Simulation summary

Q: What does DFT-r2SCAN give for orthorhombic Mn2 Ta1 V1 (Pmma)?
A: The μ_Ta is -0.30 μ_B and the μ_V is -1.58 μ_B.

Q: What does r2SCAN+U give for monoclinic Ba4 O12 U3 Y1 (C2/m)?
A: The hole mass along the b-axis is 6.5 m_e and the a-axis hole effective mass is 7.5 m_e.

Q: What does DFT-HSE06 give for monoclinic Ga1 H2 O10 P3 (P2_1/c)?
A: The computed smallest direct gap is 7.40 eV and the computed Eg (with SOC) is 7.39 eV.

Q: What does r2SCAN shifted to the HSE06 gap give for LuAM (LuAM)?
A: The direct absorption edge (α = 1 μm⁻¹) is 5.83 eV, the computed E_onset − Eg is 0.05 eV, the direct absorption edge (α = 10 μm⁻¹) is 6.93 eV, the absorption coefficient at 589 nm from direct transitions is 0.00 per μm and the η_max of an ideal 0.5 μm thick solar cell (direct transitions only) is 0.0 %.